DFT results

Crystal & Functional & Remark & Segregation energy relative to the same defect in bulk CoSi$_2$ (negative = favourable) [eV] \\
\hline
diffusion of the pair of substitutional S and a vacancy on Si sites along the Σ3 (112)[1-10] symmetric tilt grain boundary in fluorite CoSi2 & DFT-PBEsol & not checked against measurements & -0.93 \\